Calculated properties

Within r2SCAN+rVV10, Ca2BiI [I41/amd] is found to have a formation energy from the elements of -1.37 eV atom⁻¹.